crystal; symmetry; functional; ⟨ε2^inter⟩ (800–2500 nm)
La2Pd4Sb3As; P-4m2; r2SCAN; 32
ZrPtGa; P-62m; r2SCAN; 18
Ca2ZnAl3; Cm; r2SCAN; 25
LaIrGeSi; Cmcm; r2SCAN; 25
Ti5Rh6Pd; Immm; r2SCAN; 38
RhPt; P4/mmm; r2SCAN; 56
Hf5ZrC4; C2/m; r2SCAN; 28
YCo2As2; P4/nmm; r2SCAN; 24
Sc3Hf4Zr; Pmm2; r2SCAN; 30
V5GaAl2; I4/mmm; r2SCAN; 42
Hf4CuIn; P4/mmm; r2SCAN; 30
YScHf; Cmcm; r2SCAN; 33
PtCuAuZn; Pmmm; r2SCAN; 29
Au2AgGe; P4/mmm; r2SCAN; 39
Nb2BS; P63/mmc; r2SCAN; 33
SrPtAgAl5; Imm2; r2SCAN; 29
Pt2B; Pnnm; r2SCAN; 13
Nb2Ru2Zn; Cmcm; r2SCAN; 39
Ca3In2Sn4; C2/m; r2SCAN; 24
Sr2Au7Ga; P-4m2; r2SCAN; 41
RhCuGe; P4/nmm; r2SCAN; 22
MgAu6Zn5; Immm; r2SCAN; 21
YRhIn; P-62m; r2SCAN; 45
Zr6FeZn2; P-62m; r2SCAN; 46